DFT results

| formula | space group | system | theory | remark | ZPE-uncorrected E_bind(I_i–vacancy) with attraction taken as positive [eV] | I–vacancy binding energy (relative to interstitial I, positive for attraction, with r2SCAN ZPE correction) [eV] |
|---|---|---|---|---|---|---|
| cubic platinum dialuminide (PtAl2) | Fm-3m | V_Al–I complex, I coordination: 4 Pt + 6 Al | PBEsol on rescaled r2SCAN geometries | not checked against measurements; the lowest interstitial has a host atom off its site, which may take a high barrier to reach; in the undisturbed crystal it would dissolve less, bind to vacancies much more strongly and perhaps move faster | 1.69 | 1.68 |